{"compound": "WC (tungsten carbide)", "space_group": "P-6m2", "system": "V_C–Cl complex, Cl coordinated by 6 W and 8 C", "method": "r2SCAN meta-GGA", "shortest Cl-W distance [Å]": 2.31, "shortest Cl-C distance [Å]": 2.84, "distance of Cl from the nearest ideal C site (a vacated one) [Å]": 0.00}